F6 Sr1 V2 (C2/m, monoclinic) was studied in r2SCAN meta-GGA, where its magnetic moment equals 0.00 Bohr magnetons per atom.

Within r2SCAN meta-GGA, Pt2InSbS2 (P21) is found to have a shear modulus of elasticity of 58 GPa and a modulus of elasticity in tension of 149 GPa.

Within r2SCAN+U, Cr2 Cu1 K1 O8 (C2/m, monoclinic) is found to have an average volume per atom of 14.4 Å^3/atom.

Fe3 Ni3 O8 (Imm2, orthorhombic) was studied in r2SCAN meta-GGA, where its magnetic moment equals 0.43 Bohr magnetons per atom.